Computed values

When an O atom (neighbours Ga at 2.05 Å (which has 6 O), In at 2.11 Å (6 O), In at 2.15 Å (3 O), In at 2.25 Å (5 O); 2.14 Å from the defect) at an O vacancy (charge 0; the missing O was bonded to 3 In and 1 Ga; nearest metals In at 1.7 Å, In at 2.2 Å, Ga at 2.2 Å, In at 2.3 Å and Ga at 3.5 Å) in amorphous InGaZnO4 is calculated with r²SCAN ΔSCF (remark: not checked against measurements; a learned potential made the glass; it may ionize in a larger cell), the O 1s core-level binding energy shift relative to the O average in the defect-free film is -0.40 eV.